We ran GGA-PBEsol on Pb at the Σ7 (321)[-111] symmetric tilt grain boundary in fcc Al (one solute atom per 1.19 nm²) (remark: only its sign in r2SCAN was checked against measurements) and found that its Rice-Wang ΔW_sep per solute, no solute migration to a better surface site after cleavage (< 0 embrittling) is -0.55 eV.